Within DFT (r2SCAN), PtSnSb (P2/m, no. 10) is found to have a field gradient Vzz (Sn) of -9.48 ×10²¹ V/m², a field gradient's asymmetry (Sn) of 0.07, a field gradient Vzz (Sb) of 10.1 ×10²¹ V/m², a field gradient's asymmetry (Sb) of 0.39, a quadrupole coupling size (Sb) of 133 MHz and a highest NQR line (Sb) of 38.8 MHz.
Within DFT (r2SCAN), SrRh2Ga9 (P6/mmm) is found to have a field gradient Vzz (Sr) of -0.91 ×10²¹ V/m², a field gradient's asymmetry (Sr) of 0.00, a quadrupole coupling size (Sr) of 6.72 MHz, a highest NQR line (Sr) of 1.12 MHz, a field gradient Vzz (Rh) of -1.22 ×10²¹ V/m² and a field gradient's asymmetry (Rh) of 0.00.
Within DFT (r2SCAN), Ca<sub>2</sub>PtAl<sub>3</sub> (P6<sub>3</sub>/mmc, no. 194) is found to have a field gradient Vzz (Ca) of 1.38 ×10²¹ V/m², a field gradient's asymmetry (Ca) of 0.00, a quadrupole coupling size (Ca) of 1.36 MHz, a highest NQR line (Ca) of 0.292 MHz, a field gradient Vzz (Al) of -1.42 ×10²¹ V/m² and a field gradient's asymmetry (Al) of 0.10.
Within r²SCAN+rVV10, Co<sub>2</sub>VS<sub>3</sub> (P2<sub>1</sub>/m, no. 11) is found to have a field gradient Vzz (V) of -0.69 ×10²¹ V/m², a field gradient's asymmetry (V) of 0.26, a quadrupole coupling size (V) of 0.863 MHz and a highest NQR line (V) of 0.184 MHz.
YAgBr4 (C2/m) was studied in r²SCAN+rVV10, where its field gradient Vzz (Ag) equals 6.05 ×10²¹ V/m², its field gradient's asymmetry (Ag) equals 0.14, its field gradient Vzz (Y) equals -5.00 ×10²¹ V/m² and its field gradient's asymmetry (Y) equals 0.41.
C<sub>17</sub>H<sub>14</sub>Cu<sub>2</sub>I<sub>2</sub>NP (P-1, no. 2) was studied in r²SCAN+rVV10, where its field gradient Vzz (N) equals -6.19 ×10²¹ V/m², its field gradient's asymmetry (N) equals 0.12, its quadrupole coupling size (N) equals 3.06 MHz, its highest NQR line (N) equals 2.39 MHz, its field gradient Vzz (P) equals -9.71 ×10²¹ V/m² and its field gradient's asymmetry (P) equals 0.11.
LaYRhGe (Amm2) was studied in DFT (r2SCAN), where its field gradient Vzz (La) equals 21.2 ×10²¹ V/m², its field gradient's asymmetry (La) equals 0.05, its quadrupole coupling size (La) equals 106 MHz, its highest NQR line (La) equals 22.7 MHz, its field gradient Vzz (Y) equals -1.83 ×10²¹ V/m² and its field gradient's asymmetry (Y) equals 0.71.
Within r²SCAN+rVV10, AgPS<sub>4</sub> (P-1, no. 2) is found to have a field gradient Vzz (P) of -1.04 ×10²¹ V/m² and a field gradient's asymmetry (P) of 0.72.
Au<sub>4</sub>Ga<sub>2</sub>Sn (Cmmm, no. 65) was studied in DFT (r2SCAN), where its field gradient Vzz (Ga) equals -9.21 ×10²¹ V/m², its field gradient's asymmetry (Ga) equals 0.37, its quadrupole coupling size (Ga) equals 38.1 MHz, its highest NQR line (Ga) equals 19.5 MHz, its field gradient Vzz (Sn) equals -4.56 ×10²¹ V/m² and its field gradient's asymmetry (Sn) equals 0.75.
LaRh<sub>2</sub>Ge<sub>2</sub> (I4/mmm, no. 139) was studied in DFT (r2SCAN), where its field gradient Vzz (La) equals -6.26 ×10²¹ V/m², its field gradient's asymmetry (La) equals 0.00, its quadrupole coupling size (La) equals 31.2 MHz, its highest NQR line (La) equals 6.68 MHz, its field gradient Vzz (Rh) equals -3.24 ×10²¹ V/m² and its field gradient's asymmetry (Rh) equals 0.00.
Zr<sub>2</sub>Ir<sub>3</sub>Ge (R-3m, no. 166) was studied in DFT (r2SCAN), where its field gradient Vzz (Zr) equals 1.56 ×10²¹ V/m², its field gradient's asymmetry (Zr) equals 0.00, its quadrupole coupling size (Zr) equals 6.65 MHz, its highest NQR line (Zr) equals 1.99 MHz, its field gradient Vzz (Ge) equals -4.61 ×10²¹ V/m² and its field gradient's asymmetry (Ge) equals 0.00.
Within r²SCAN+rVV10, RbPd<sub>2</sub>Se<sub>3</sub> (R-3m, no. 166) is found to have a field gradient Vzz (Rb) of -3.06 ×10²¹ V/m², a field gradient's asymmetry (Rb) of 0.00, a quadrupole coupling size (Rb) of 9.88 MHz, a highest NQR line (Rb) of 4.94 MHz, a field gradient Vzz (Se) of -7.65 ×10²¹ V/m² and a field gradient's asymmetry (Se) of 0.68.
Within r²SCAN+U, KFe<sub>2</sub>(PO<sub>4</sub>)<sub>2</sub> (P2<sub>1</sub>/c, no. 14) is found to have a field gradient Vzz (K) of 2.46 ×10²¹ V/m², a field gradient's asymmetry (K) of 0.98, a quadrupole coupling size (K) of 3.58 MHz and a highest NQR line (K) of 2.06 MHz.
Within DFT (r2SCAN), hexagonal Laves phase HfCr<sub>2</sub> is found to have a field gradient Vzz (Hf) of 3.19 ×10²¹ V/m², a field gradient's asymmetry (Hf) of 0.01, a quadrupole coupling size (Hf) of 260 MHz and a highest NQR line (Hf) of 55.6 MHz.
ScS (P6<sub>3</sub>/mmc, no. 194) was studied in DFT (r2SCAN), where its field gradient Vzz (Sc) equals -2.96 ×10²¹ V/m², its field gradient's asymmetry (Sc) equals 0.00, its quadrupole coupling size (Sc) equals 15.8 MHz, its highest NQR line (Sc) equals 3.38 MHz, its field gradient Vzz (S) equals 1.79 ×10²¹ V/m² and its field gradient's asymmetry (S) equals 0.00.
Mg3Pt4Ga4 (Immm) was studied in DFT (r2SCAN), where its field gradient Vzz (Ga) equals -8.99 ×10²¹ V/m², its field gradient's asymmetry (Ga) equals 0.38, its quadrupole coupling size (Ga) equals 37.2 MHz and its highest NQR line (Ga) equals 19.0 MHz.